Calculated properties

formula; space group; system; functional; remark; unpaired electrons (charge +5); unpaired electrons (charge +4); unpaired electrons (charge +3); unpaired electrons (charge +2); unpaired electrons (charge +1); unpaired electrons (charge -3)
hafnium zirconium oxide (HfZrO₄); P-1; Cr in an interstitial position, an ordered alloy; DFT-r2SCAN; a lower state may be missing; 1; 2; 3; 4; 3; 1